Simulation summary

[ωB97M-V/SMD//B3LYP-D4] Si–O bond scission of Si(CH3)2–O by aqueous OH⁻ in cyclic Si(CH3)2O(SiH2O)3 (cluster model for a low-dielectric-constant organosilicate), associative pathway, 3 additional explicit waters, etchant concentration 1 mol/L (remark: this method missed its lab check): electronic energy of the reactant complex relative to the isolated reactants = -33.3 kJ mol⁻¹, relative electronic energy of TS1 (Si–O bond forming, separated reactants = 0) = -3.3 kJ mol⁻¹, electronic energy of the adduct intermediate relative to the separated reactants = -35.4 kJ mol⁻¹, electronic energy change from the isolated reactants to transition state 2 (Si-O bond dissociation) = -27.9 kJ mol⁻¹, electronic energy ΔE of the product complex referenced to the free reactants = -77.6 kJ mol⁻¹
[ωB97M-V/SMD//B3LYP-D4] the aqueous cleavage of the Si-C bond of SiF3-CH2Cl (a cluster model of a low-k film, as made or after a plasma) by HF, 3 further explicit waters, etchant at 1 mol/L, associative path (remark: this method missed its lab check): electronic energy of the reactant complex relative to the isolated reactants = -20.0 kJ mol⁻¹, electronic energy of the first transition state relative to the separated reactants (Si-F forms, Si-O forms and H transfer) = -0.3 kJ/mol, electronic energy of the adduct intermediate relative to the separated reactants = -40.1 kJ mol⁻¹, electronic energy of TS2 (Si-C bond cleavage and H transfer) relative to the separated reactants = 62.6 kJ mol⁻¹, electronic energy ΔE of the product complex referenced to the free reactants = -151.8 kJ mol⁻¹
[ωB97M-V/SMD//B3LYP-D4] Ge(SiH3)3-H + NH2O⁻ (aqueous Ge-H cleavage, SiGe cluster model), associative pathway, 3 additional explicit waters, etchant concentration 1 mol/L (remark: this method missed its lab check): electronic energy of the reactant complex relative to the isolated reactants = -34.4 kJ mol⁻¹, relative electronic energy of TS1 (Ge–O bond forming, separated reactants = 0) = 32.3 kJ mol⁻¹, electronic energy of the adduct intermediate relative to the separated reactants = 21.9 kJ mol⁻¹, ΔE_el(TS2, Ge–H cleavage + H transfer) vs. separated reactants = 73.4 kJ mol⁻¹, electronic energy ΔE of the product complex referenced to the free reactants = -0.1 kJ mol⁻¹
[ωB97M-V/SMD//B3LYP-D4] Si–O bond cleavage in Si(OSiH3)(OH)2-OH (a cluster model of SiO2) by H2PO4⁻ in aqueous solution, associative pathway, 3 additional explicit waters, etchant concentration 1 mol/L (remark: this method missed its lab check): electronic energy of the reactant complex relative to the isolated reactants = -60.2 kJ mol⁻¹, relative electronic energy of TS1 (Si–O bond forming, separated reactants = 0) = -29.0 kJ mol⁻¹, electronic energy of formation of the first intermediate (adduct) from the isolated reactants = -36.1 kJ mol⁻¹, electronic energy of TS2 (H transfer) relative to the separated reactants = -13.3 kJ mol⁻¹, electronic energy of the addition intermediate Int2 relative to the separated-reactant asymptote = -32.0 kJ mol⁻¹, electronic energy of TS3 (Si-O bond cleavage) relative to the separated reactants = -23.7 kJ mol⁻¹
[ωB97M-V/SMD//B3LYP-D4] the aqueous cleavage of the Si-O bond of Si(OH)F2-OSi(OH)3 (a cluster model of SiO2) by H2F3⁻, 3 further explicit waters, etchant at 1 mol/L, associative path (remark: this method missed its lab check): electronic energy of the reactant complex relative to the isolated reactants = -77.2 kJ mol⁻¹, relative electronic energy of TS1 (Si–F bond forming, separated reactants = 0) = -59.5 kJ mol⁻¹, electronic energy of formation of the first intermediate (adduct) from the isolated reactants = -98.3 kJ mol⁻¹, electronic energy of TS2 (H transfer) relative to the separated reactants = -74.3 kJ mol⁻¹, electronic energy of the addition intermediate Int2 relative to the separated-reactant asymptote = -93.4 kJ mol⁻¹, ΔE(TS3) from separated reactants, Si–F formation with H transfer = -74.9 kJ mol⁻¹
[ωB97M-V/SMD//B3LYP-D4] aqueous-phase Al–O bond scission by HF + H3O⁺ in the Al2O3 model cluster AlCl2(H2O)-OAl(OH)2(H2O), via initial addition of the incoming ligand to the metal, 1 M etchant as a preformed complex, 3 added explicit waters (remark: this method missed its lab check; includes the metal's uptake of water; the metal may hold too few waters; forms with a further bridge, which can be much lower, were left out): electronic energy of the reactant complex relative to the isolated reactants = -172.6 kJ mol⁻¹, electronic energy of the first saddle point (Al–F bond making with H transfer) relative to the separated-reactant asymptote = -139.5 kJ mol⁻¹, electronic energy of the intermediate (bond intact, new non-water ligand on the metal) relative to separated reactants = -204.7 kJ mol⁻¹, electronic energy change from the isolated reactants to transition state 2 (Al-O bond dissociation) = -156.5 kJ mol⁻¹, electronic energy ΔE of the product complex referenced to the free reactants = -167.7 kJ mol⁻¹
[ωB97M-V/SMD//B3LYP-D4] the aqueous cleavage of the W-O bond of WO2(OH)-OWO2OH (a cluster model of WO3) by HO2⁻ (keeping its O-O bond), 3 further explicit waters, etchant at 1 mol/L, a path on which the metal first binds the new group (remark: this method missed its lab check; includes the metal's uptake of water; the metal may hold too few waters; forms with a further bridge, which can be much lower, were left out): electronic energy of the reactant complex relative to the isolated reactants = -202.4 kJ mol⁻¹, relative electronic energy of TS1 (W–O bond forming, separated reactants = 0) = -176.5 kJ mol⁻¹, electronic energy of the intermediate (bond intact, new non-water ligand on the metal) relative to separated reactants = -189.4 kJ mol⁻¹, electronic energy change from the isolated reactants to transition state 2 (W-O bond dissociation) = -146.0 kJ mol⁻¹, electronic energy ΔE of the product complex referenced to the free reactants = -160.7 kJ mol⁻¹
[ωB97M-V/SMD//B3LYP-D4] the aqueous cleavage of the Si-Si bond of SiH3-SiH3 (a cluster model of silicon) by water, 2 further explicit waters, in pure water, direct path with no adduct (remark: this method missed its lab check): electronic energy of the reactant complex relative to the isolated reactants = -14.6 kJ mol⁻¹, electronic energy of the transition state relative to the separated reactants (Si-O forms, Si-Si breaks and H transfer) = 104.2 kJ/mol, electronic energy ΔE of the product complex referenced to the free reactants = -90.0 kJ mol⁻¹
[ωB97M-V/SMD//B3LYP-D4] Ge–H bond of the SiGe model cluster GeH2(SiH3)–H oxidized by aqueous H2O2 in the presence of HF, 3 more explicit waters, c(etchant) = 1 mol/L, etchant preassembled, oxidation in one step (remark: this method missed its lab check): electronic energy of the reactant complex relative to the isolated reactants = -16.9 kJ mol⁻¹, electronic energy ΔE of the product complex referenced to the free reactants = -407.2 kJ mol⁻¹
[ωB97M-V/SMD//B3LYP-D4] the aqueous cleavage of the Ti-N bond of Ti(OOH)(OH)2-NHTi(OH)3 (a cluster model of titanium nitride in peroxide) by H2O2 (keeping its O-O bond), 3 further explicit waters, etchant at 1 mol/L, a path on which the metal first binds the new group (remark: this method missed its lab check; includes the metal's uptake of water; the metal may hold too few waters; forms with a further bridge, which can be much lower, were left out): electronic energy of the reactant complex relative to the isolated reactants = -85.3 kJ mol⁻¹, relative electronic energy of TS1 (Ti–O bond forming, separated reactants = 0) = -62.6 kJ mol⁻¹, first-intermediate electronic energy (after the metal binds a new group other than water, before bond cleavage) referenced to the reactants at infinite separation = -67.9 kJ mol⁻¹, electronic energy of TS2 (H transfer) relative to the separated reactants = -74.8 kJ mol⁻¹, electronic energy, with respect to the isolated reactants, of the second intermediate with the bond unbroken and a new group other than H2O bound to the metal centre = -112.9 kJ mol⁻¹, third-step (H transfer) transition-state electronic energy relative to the reactants at infinite separation = -94.6 kJ mol⁻¹
[ωB97M-V/SMD//B3LYP-D4] F⁻-mediated hydrolysis of the Si–O linkage in the SiO2 model compound Si(OSiH3)3-OH under aqueous conditions, associative pathway, 3 additional explicit waters, etchant concentration 1 mol/L (remark: this method missed its lab check): electronic energy of the reactant complex relative to the isolated reactants = -54.2 kJ mol⁻¹, E_elec rel. to isolated reactants (TS1, Si-O formation, 2 × H transfer) = -3.5 kJ mol⁻¹, electronic energy of formation of the first intermediate (adduct) from the isolated reactants = -18.5 kJ mol⁻¹, electronic energy change from the isolated reactants to transition state 2 (2 transfers of hydrogen) = -2.4 kJ mol⁻¹, electronic energy of the addition intermediate Int2 relative to the separated-reactant asymptote = -29.5 kJ mol⁻¹, electronic energy of TS3 (Si-O bond cleavage) relative to the separated reactants = -25.0 kJ mol⁻¹
[ωB97M-V/SMD//B3LYP-D4] Zr–O bond cleavage in Zr(OH)F2-OZr(OH)3 (a cluster model of ZrO2) by OH⁻ in aqueous solution, 3 additional explicit water molecules, 1 M etchant, hydrolysis (remark: this method missed its lab check; includes the metal's uptake of water; the metal may hold too few waters; forms with a further bridge, which can be much lower, were left out): electronic energy of the reactant complex relative to the isolated reactants = -220.2 kJ mol⁻¹, transition-state electronic energy for Zr–O bond cleavage relative to separated reactants = -168.5 kJ mol⁻¹, electronic energy ΔE of the product complex referenced to the free reactants = -174.9 kJ mol⁻¹